First-principles data

According to r²SCAN, KLi₂Cu₃P₂ (space group R3̄m) has a lowest optical phonon at the zone centre (negative if imaginary) of 84.96 cm⁻¹.
According to r2SCAN+D3(BJ)-ATM, CsIrTe₂ (space group R3̄m) (ε_[0001] = +1.5%, uniaxial) has a lowest optical phonon at the zone centre (negative if imaginary) of 49.26 cm⁻¹.
At the r²SCAN level, Ge₅S₂Se₂Te (space group R3m) (remark: doubtful: it relaxed to a cell whose proportions differ from the given one's by over 8%) shows a lowest optical phonon at the zone centre (negative if imaginary) of 36.33 cm⁻¹, a mean lattice thermal conductivity at 300 K of 1.173 W/(m K), a lattice thermal conductivity across the c axis at 300 K of 1.466 W/(m K), a lattice thermal conductivity along the c axis at 300 K of 0.587 W/(m K) and a mean lattice thermal conductivity at 300 K with a single isotope of each element of 1.178 W/(m K).
At the r2SCAN+D3(BJ) level, In₂Se₂S (space group Cm) shows a lowest optical phonon at the zone centre (negative if imaginary) of 33.35 cm⁻¹.
According to PET-OMAD-S (machine-learned potential), Ba₂SrCaS₄ (space group P2/m) (ε_[100] = +1.5%, uniaxial) has a lowest optical phonon at the zone centre (negative if imaginary) of 65.20 cm⁻¹.
At the HSE level, Pd₅Ge (space group C2/m) shows a lowest optical phonon at the zone centre (negative if imaginary) of 61.61 cm⁻¹.
At the r2SCAN+D3(BJ) level, BiIn₂SbTe₆ (space group Pm) ((001) biaxial strain, ε = +3%) shows a lowest optical phonon at the zone centre (negative if imaginary) of 18.29 cm⁻¹.
At the MACE-MPA-0 (machine-learned potential) level, Mg₅S₄Te (space group R3m) shows a lowest optical phonon at the zone centre (negative if imaginary) of 32.08 cm⁻¹.
According to GGA-PBEsol, chalcopyrite MgSiN₂ has a lowest optical phonon at the zone centre (negative if imaginary) of 292.0 cm⁻¹, a mean lattice thermal conductivity at 300 K of 58.79 W/(m K), a lattice thermal conductivity across the c axis at 300 K of 61.53 W/(m K), a lattice thermal conductivity along the c axis at 300 K of 53.31 W/(m K) and a mean lattice thermal conductivity at 300 K with a single isotope of each element of 62.48 W/(m K). When MgSiN2 (Pna21) is measured, the thermal conductivity is 21.9 W/(m K) (ceramic) and the thermal conductivity is 23 W/(m K) (ceramic, 300 K).
According to PBEsol+D3, CdI2-type SiS2 (space group P-3m1) (+2.25% uniaxial strain along [11-20]) has a lowest optical phonon at the zone centre (negative if imaginary) of 232.7 cm⁻¹.
According to PET-OMat-S (machine-learned potential), Ti₃IrGa₅ (space group P6̄2m) has a lowest optical phonon at the zone centre (negative if imaginary) of 101.2 cm⁻¹.
At the r2SCAN+D3(BJ) level, SO₂ (space group P2₁2₁2₁) (at 2 GPa) shows a lowest optical phonon at the zone centre (negative if imaginary) of 72.79 cm⁻¹.
According to SevenNet-0 (machine-learned potential), Sc₂TiGaO (space group P4/mmm) (remark: doubtful: it relaxed to a cell whose proportions differ from the given one's by over 8%) has a lowest optical phonon at the zone centre (negative if imaginary) of 120.8 cm⁻¹.
According to LDA, MgSnO₃ (space group P2₁/m) has a lowest optical phonon at the zone centre (negative if imaginary) of 92.71 cm⁻¹.
According to SevenNet-0 (machine-learned potential), Sr2CaPt3Si6 (space group C2/m) has a lowest optical phonon at the zone centre (negative if imaginary) of 40.30 cm⁻¹.
At the GGA-PBEsol level, Rb₂PdS₂ (space group Immm) shows a lowest optical phonon at the zone centre (negative if imaginary) of 58.25 cm⁻¹, a mean electronic relative permittivity of 5.723 and a long-wavelength refractive index (mean over directions) of 2.392.
At the r2SCAN+D3(BJ) level, In3Ga3SSe5 (space group Cm) (+1.5% biaxial strain in the (001) plane, other dimensions held) shows a lowest optical phonon at the zone centre (negative if imaginary) of 46.59 cm⁻¹.
At the r²SCAN level, Ba₅Te₃SSe (space group Cm) shows a lowest optical phonon at the zone centre (negative if imaginary) of 45.93 cm⁻¹.
At the Tersoff (force field) level, 2H-SiC (under +2.4% shear between [112̄0] and [11̄00]) shows a lowest optical phonon at the zone centre (negative if imaginary) of 341.7 cm⁻¹.
At the GGA-PBEsol level, CaIrRhO₆ (space group P312) shows a lowest optical phonon at the zone centre (negative if imaginary) of 156.7 cm⁻¹.
According to r²SCAN, Rb₃BrI₂ (space group P3̄m1) has a lowest optical phonon at the zone centre (negative if imaginary) of 40.12 cm⁻¹.
At the HSE06+D3 level, InAlCl6 (space group C2) (-0.5% biaxial strain in the (001) plane) shows a lowest optical phonon at the zone centre (negative if imaginary) of 84.26 cm⁻¹.
At the PET-OMat-S (machine-learned potential) level, AuCu₃Zn₄ (space group P4/mmm) shows a lowest optical phonon at the zone centre (negative if imaginary) of 75.25 cm⁻¹.
According to GGA-PBEsol, In₅P₂As₂Sb (space group R3m) has a lowest optical phonon at the zone centre (negative if imaginary) of 27.52 cm⁻¹.